Computed values

* thermal ALD of RhAl on Al/Rh-terminated RhAl(110) from [RhCl(PF3)2]2, then AlH3(N(CH3)3), doses: 10 Pa for 2 s then 100 Pa for 10 s, with 5 s purges: a mean-field microkinetic model on RPBE//rev-vdW-DF2 (worse than guessing on published processes) (remark: this model missed its lab check; growth from the precursor alone may be false; unlimited, CVD-like growth from an endless supply of gas, off the film's composition, with solid C favoured; the amount may depend on the film's assumed reach; the co-reactant alone keeps depositing its own metal) net Al GPC at 400 °C 1.1e+07 atoms/nm², net Rh GPC at 400 °C 57 atoms/nm²